{"compound": "cubic MgPtIn", "space_group": "F-43m, #216", "method": "DFT-PBEsol", "bulk modulus [GPa]": 92}
{"compound": "Ti4Ga3", "space_group": "P6/mmm", "method": "DFT-HSE06", "bulk modulus [GPa]": 131}
{"compound": "orthorhombic Zr4V4Al3Ga", "space_group": "Amm2, #38", "method": "DFT-r2SCAN", "bulk modulus [GPa]": 132}
{"compound": "monoclinic CdZn2SSe2", "space_group": "Cm, #8", "method": "DFT-PBEsol", "bulk modulus [GPa]": 64}
{"compound": "CuCd2GaTe4", "space_group": "I-4", "method": "HSE12s", "bulk modulus [GPa]": 45}
{"compound": "tetragonal NaCdPO4", "space_group": "I-4, #82", "method": "DFT-PBEsol", "bulk modulus [GPa]": 52}
{"compound": "monoclinic Ba2SrMgZn2Se6", "space_group": "C2/m, #12", "method": "DFT-PBEsol", "bulk modulus [GPa]": 32}
{"compound": "tetragonal CaMgBi", "space_group": "I4/mmm, #139", "method": "BEEF-vdW", "bulk modulus [GPa]": 35}
{"compound": "trigonal MoTa3Nb2C3", "space_group": "P3m1, #156", "method": "PET-OMat-S (machine-learned potential)", "bulk modulus [GPa]": 232}
{"compound": "monoclinic Ag2HgSnS2Te2", "space_group": "C2, #5", "method": "DFT-PBEsol", "bulk modulus [GPa]": 49}
{"compound": "trigonal YMgRh2Ge2", "space_group": "P-3m1, #164", "method": "PET-OMat-S (machine-learned potential)", "bulk modulus [GPa]": 108}
{"compound": "orthorhombic BaCaMg", "space_group": "Imma, #74", "method": "DFT-PBEsol", "bulk modulus [GPa]": 17}
{"compound": "Zn4Se2STe", "space_group": "Cm", "method": "DFT-PBEsol", "bulk modulus [GPa]": 62}
{"compound": "Ba2MgBi2", "space_group": "Cmc21", "method": "SevenNet-l3i5 (machine-learned potential)", "bulk modulus [GPa]": 21}
{"compound": "tetragonal Na5PS", "space_group": "P4/mmm, #123", "method": "SevenNet-l3i5 (machine-learned potential)", "bulk modulus [GPa]": 27}
{"compound": "In3AlN3Sb", "space_group": "P3m1", "method": "DFT-PBEsol", "bulk modulus [GPa]": 96}
{"compound": "rhombohedral CsRb2WO3F3", "space_group": "R3, #146", "method": "DFT-r2SCAN", "bulk modulus [GPa]": 36}
{"compound": "orthorhombic SrCaPt2Ga4", "space_group": "Amm2, #38", "method": "DFT-PBEsol", "bulk modulus [GPa]": 63}
{"compound": "rhombohedral Mg2SiGeO6", "space_group": "R3, #146", "method": "PET-OMAD-S (machine-learned potential)", "bulk modulus [GPa]": 184}
{"compound": "orthorhombic K2CsI2Br", "space_group": "Immm, #71", "method": "PET-OMat-S (machine-learned potential)", "bulk modulus [GPa]": 10}
{"compound": "tetragonal AgGa2AsSe2", "space_group": "I-4m2, #119", "method": "PET-OMat-S (machine-learned potential)", "bulk modulus [GPa]": 52}
{"compound": "Li2Al2SeS3", "space_group": "C2", "method": "HISS", "bulk modulus [GPa]": 49}
{"compound": "orthorhombic HfZr2N", "space_group": "Immm, #71", "method": "DFT-PBEsol", "bulk modulus [GPa]": 146}
{"compound": "cubic CuAuSn", "space_group": "F-43m, #216", "method": "PET-OMAD-S (machine-learned potential)", "bulk modulus [GPa]": 100}
{"compound": "rhombohedral ordered Mg0.5Cd0.5O", "space_group": "R-3m, #166", "method": "PET-OMAD-S (machine-learned potential)", "bulk modulus [GPa]": 144}
{"compound": "tetragonal ordered W0.5Mo0.5Ru", "space_group": "P4/mmm, #123", "method": "SOGGA", "bulk modulus [GPa]": 326}
{"compound": "rhombohedral Sr3Bi2S4Te2", "space_group": "R-3m, #166", "method": "rVV10", "bulk modulus [GPa]": 40}
{"compound": "tetragonal Ba2SrInN", "space_group": "P4/mmm, #123", "method": "DFT-PBEsol", "bulk modulus [GPa]": 34}
{"compound": "monoclinic CsKPdO2", "space_group": "C2/m, #12", "method": "MACE-MPA-0 (machine-learned potential)", "bulk modulus [GPa]": 38}
{"compound": "monoclinic GaTaO4", "space_group": "C2/m, #12", "method": "DFT-PBEsol", "bulk modulus [GPa]": 189}
{"compound": "rhombohedral ordered HgSe0.4Te0.6", "space_group": "R3m, #160", "method": "Stillinger-Weber (force field)", "bulk modulus [GPa]": 46}
{"compound": "cubic HfIn3N4", "space_group": "Pm-3m, #221", "method": "DFT-PBEsol", "bulk modulus [GPa]": 182}